Sn5Si3 (P-43m) by PBEsol -> arithmetic mean of the Voigt and Reuss shear moduli 31.79 GPa, E_VRH 79.91 GPa, single-crystal elastic constant C11 85.74 GPa, single-crystal elastic constant C12 39.31 GPa, single-crystal elastic constant C44 39.23 GPa, isotropic Poisson ratio (VRH) 0.257